PtIr₂Al₆ in Pmmm ((001) in-plane biaxial strain of +0.5%) was studied in PET-OMAD-S (machine-learned potential), where its volume equals 17 Å³/atom.

Within r²SCAN, WTi₂VS₈ in Cmm2 ((001) in-plane biaxial strain of +3.6%) is found to have a volume of 20 Å³/atom.

TiVSi₄ in Amm2 was studied in PET-OMat-S (machine-learned potential), where its volume equals 14 Å³/atom.

La₂BiAlO₆ in P4/mmm was studied in GGA-PBE, where its volume equals 14 Å³/atom.